DFT results

ordered W₀.₅Mo₀.₅Se₂ [P3̄m1], -1.5% uniaxial strain along [11-20]
functional: GFN1-xTB (tight binding)
volume per atom: 19.1 Å³/atom

RbOH [P2₁/m]
functional: PBE+D3(BJ)
mass per unit volume: 3.350 g/cm³
average nearest-neighbour interatomic distance: 1.577 Å
unit-cell edge length a: 4.177 Å
b-axis lattice constant: 4.172 Å
lattice parameter c: 6.025 Å
β angle of the conventional unit cell: 104.6 °
experimental value: density 3.203 g/cm³ (284 K)

NbWV2O8 [Cmm2], +1.2% biaxial strain in the (100) plane
functional: GGA-PBE
DOS within ~0.4 eV of E_F: 0.394 states/eV per atom
spin polarization around the Fermi energy: 20.21 %
largest atomic spin magnetic moment: 1.569 μ_B

Rb₂SnF₆ [P3̄m1], on the lattice of Rb2GeF6
functional: HSE06@PBE
calculated E_gap: 7.62 eV